crystal  space group  system  theory  remark  result
KSrSb  P6_3/mmc, no. 194  -  GGA-PBEsol  -  lowest optical phonon frequency at Γ (imaginary shown as negative) 69.96 1/cm
A15 V3Ge  Pm-3n, no. 223  -  PET-OMat-S (machine-learned potential)  -  lowest optical phonon frequency at Γ (imaginary shown as negative) 119.8 1/cm
Be3HgS4  P-43m, no. 215  -  GGA-PBEsol  -  lowest optical phonon frequency at Γ (imaginary shown as negative) 86.35 1/cm; mean clamped-ion dielectric constant 6.462; mean long-wavelength refractive index 2.542; optical anisotropy Δn (ne − no) 0.000
Li2CdSiSe4  Pmn2_1, no. 31  -  MACE-MPA-0+D3(BJ) (machine-learned potential)  -  lowest optical phonon frequency at Γ (imaginary shown as negative) 34.74 1/cm
Ba2TaPt4Si3  P-4m2, no. 115  -  PET-OMat-S (machine-learned potential)  -  lowest optical phonon frequency at Γ (imaginary shown as negative) 33.96 1/cm
CsRbSn2O3  R-3m, no. 166  -  MACE-MPA-0+D3(BJ) (machine-learned potential)  -  lowest optical phonon frequency at Γ (imaginary shown as negative) 18.61 1/cm
Sr4AuAg3  Pmm2, no. 25  -  SevenNet-0 (machine-learned potential)  -  lowest optical phonon frequency at Γ (imaginary shown as negative) 29.00 1/cm
CClF3  Cmc2_1, no. 36  at 4 GPa  PBEsol+D3(BJ)  -  lowest optical phonon frequency at Γ (imaginary shown as negative) 51.53 1/cm
Ag2BiSbO4  C2, no. 5  -  r²SCAN  -  lowest optical phonon frequency at Γ (imaginary shown as negative) 21.66 1/cm; mean clamped-ion dielectric constant 5.598; mean long-wavelength refractive index 2.366
SrGeN2O8  C2/m  -  MACE-MPA-0 (machine-learned potential)  -  lowest optical phonon frequency at Γ (imaginary shown as negative) -313.1 1/cm
NiAgAs  F-43m, no. 216  -  optB88-vdW  -  lowest optical phonon frequency at Γ (imaginary shown as negative) 139.1 1/cm
Li2SiF6  P321, no. 150  constrained to the Li2GeF6 lattice  GGA-PBEsol  -  lowest optical phonon frequency at Γ (imaginary shown as negative) 69.79 1/cm; mean clamped-ion dielectric constant 1.954; mean long-wavelength refractive index 1.398; optical anisotropy Δn (ne − no) -0.009
TiWMoCo  Imm2  -  GGA-PBEsol  -  lowest optical phonon frequency at Γ (imaginary shown as negative) 138.7 1/cm
NbCo3Si4  R3, no. 146  -  PET-OMat-S (machine-learned potential)  -  lowest optical phonon frequency at Γ (imaginary shown as negative) 111.2 1/cm
Ti7As  I4/mmm  -  PET-MAD-S 1.6 (machine-learned potential)  -  lowest optical phonon frequency at Γ (imaginary shown as negative) 122.5 1/cm
hcp Cd  P63/mmc  at 1.5 GPa  r²SCAN  -  lowest optical phonon frequency at Γ (imaginary shown as negative) 43.32 1/cm
Ti7Cr  I4/mmm, no. 139  -  GGA-PBEsol  -  lowest optical phonon frequency at Γ (imaginary shown as negative) -58.37 1/cm
CsMg4SbP2  P4/mmm, no. 123  -  MACE-MPA-0+D3(BJ) (machine-learned potential)  -  lowest optical phonon frequency at Γ (imaginary shown as negative) 43.54 1/cm
HfWS2Se2  Cm, no. 8  -  r2SCAN+rVV10  -  lowest optical phonon frequency at Γ (imaginary shown as negative) 68.81 1/cm
HfAgSi2  P4/nmm, no. 129  -  HSE06  -  lowest optical phonon frequency at Γ (imaginary shown as negative) 61.57 1/cm
CdHgZn2Te4  Pm, no. 6  -  SevenNet-l3i5+D3(BJ) (machine-learned potential)  -  lowest optical phonon frequency at Γ (imaginary shown as negative) 17.16 1/cm
Fe2Ni9Cu  P4/mmm, no. 123  -  EAM (force field)  -  lowest optical phonon frequency at Γ (imaginary shown as negative) 107.8 1/cm
HgCdSTe  R3m, no. 160  (0001) in-plane biaxial strain of +2%  Stillinger-Weber (force field)  -  lowest optical phonon frequency at Γ (imaginary shown as negative) 55.33 1/cm
Ga3AlN3Sb  Pm, no. 6  -  PET-MAD-S 1.6 (machine-learned potential)  -  lowest optical phonon frequency at Γ (imaginary shown as negative) 81.32 1/cm
In4BPAs4  Imm2, no. 44  -  GGA-PBEsol  doubtful: two programs disagree under PBEsol  lowest optical phonon frequency at Γ (imaginary shown as negative) -150.5 1/cm
Sc6Ru3Pt2  Immm  -  PET-OMat-S (machine-learned potential)  -  lowest optical phonon frequency at Γ (imaginary shown as negative) 82.20 1/cm
ScAlO3  P2_1/m, no. 11  -  MACE-MPA-0 (machine-learned potential)  -  lowest optical phonon frequency at Γ (imaginary shown as negative) 119.2 1/cm
Fe2CoPt8  C2/m, no. 12  -  SevenNet-l3i5 (machine-learned potential)  doubtful: it relaxed to a cell whose proportions differ from the given one's by over 8%  lowest optical phonon frequency at Γ (imaginary shown as negative) 64.15 1/cm
Mn3Pt2Fe3  R-3m  -  GGA-PBEsol  not the ground state  lowest optical phonon frequency at Γ (imaginary shown as negative) 86.58 1/cm
BaYAlO4  I4mm  -  SevenNet-l3i5 (machine-learned potential)  -  lowest optical phonon frequency at Γ (imaginary shown as negative) 80.83 1/cm
Ag3Ga2  P-3m1  -  PET-MAD-S 1.6 (machine-learned potential)  -  lowest optical phonon frequency at Γ (imaginary shown as negative) 49.19 1/cm
willemite-type Zn2GeO4  -  uniaxially strained by -2% along [0001]  HSE06  -  lowest optical phonon frequency at Γ (imaginary shown as negative) 68.17 1/cm